Simulation summary

When the recoil ejection of MoCl5 from the surface of monolayer MoS₂ decorated with Cl at 8.6 per nm² (1.40 nm² cell, 0 K, one simulation of a 1.24 eV kick along the outward normal to the whole MoCl₅ unit, which is anchored by 1 Mo-S bond and whose Mo sits 1.66 Å below the top atom) is calculated with r2SCAN molecular dynamics, the restoring force on MoCl₅ at 58.47 fs is 1.10 eV/Å, the restoring force on MoCl₅ at 139.15 fs is 0.63 eV/Å, the restoring force on MoCl₅ at 253.81 fs is 0.09 eV/Å, the restoring force on MoCl₅ at 385.46 fs is 0.08 eV/Å, the restoring force on MoCl₅ at 529.84 fs is -0.08 eV/Å and the restoring force on MoCl₅ at 665.73 fs is 0.03 eV/Å.